{"compound": "CoCu2In2", "space_group": "P3m1, no. 156", "system": "at 8 GPa", "method": "GGA-PBEsol", "remark": "doubtful", "maximum atom-resolved spin moment [μ_B]": 0.000}
{"compound": "MnO", "space_group": "P63mc", "system": "on the lattice of CdO", "method": "GGA-PBEsol", "maximum atom-resolved spin moment [μ_B]": 4.295, "measured": "unstrained MnO (Fm-3m): ordered moment = 5 μB (for Mn, neutron diffraction)"}